Simulation summary

crystal  space group  system  theory  remark  result
Ti5Se4  I4/m  P_Se, 1 out of 12  r2SCAN  -  density of states within about 0.4 eV of the Fermi level 0.778 states/eV per atom
V2MnRu3(101)  P4/mmm  t_film = 5.7 Å  r2SCAN  not the ground state  density of states within about 0.2 eV of the Fermi level 0.799 states/eV per atom; spin polarisation near the Fermi level 51.00 %; largest spin moment on one atom 4.117 μB
Ta3ReS6Se2  Cm  P substituting for Se, 1 in 4  rVV10  -  substitution energy 1.25 eV
Pd6AuSn12  R-3  neutral Au-on-Sn antisite (4-fold site), 38-atom cell, from the pure elements  optB86b-vdW  doubtful: it includes the strain energy of another functional's geometry  formation energy 0.50 eV
Ti3Ni2Pt2Bi4  C2  -  r2SCAN  -  formation energy -0.45 eV/atom
Sn3PtS7Se  Cm  Sb substituting for S (site 4 of 5), 1 in 14  MN15-L  -  calculated widest gap near the Fermi level 0.259 eV; calculated gap between filled and empty levels 0.000 eV
Ti3Ru3Ni2Al2  Amm2  (010) surface, 6.2 Å film  r2SCAN+rVV10  -  density of states within about 0.2 eV of the Fermi level 0.719 states/eV per atom
CrRuIrGa  -  (110)-cut slab, about 10 Å thick, with molybdenum in place of the outermost chromium  PBEsol  -  mean distance to the nearest neighbour 2.541 Å; height between the outermost atoms 9.220 Å; distance from a replaced site to the nearest atom of the rest of the film 2.570 Å
Co2AgCu  I4/mmm  neutral V_Co, 36 atoms per supercell  BEEF-vdW  -  density of states within about 0.4 eV of the Fermi level 1.056 states/eV per atom; spin polarisation near the Fermi level -72.61 %; net spin moment of the cell 28.93 μB; largest spin moment on one atom 1.776 μB
Pt2CuAl  P4/mmm  Ag_Al, 1 out of 8  rev-vdW-DF2  -  density of states within about 0.4 eV of the Fermi level 0.269 states/eV per atom
β-GaS  P63/mmc  Re_Ga, 1 out of 16  rev-vdW-DF2  doubtful: the moment doesn't fit the electron count, so bands are partly filled on this k-mesh  calculated gap between filled and empty levels 0.000 eV
NaSr2Pb2B3N6  Fmmm  -  PET-OMAD-S (machine-learned potential)  -  elastic Debye temperature 400.8 K